orthorhombic PtNiGeSi (Pmn2$_{1}$, #31), (100) surface, 5.3 Å film
functional: GGA-PBEsol
work function: 4.62 eV

Co, (001) film, about 10 Å thick, with Pt for the outermost Co
functional: LDA
work function: 5.93 eV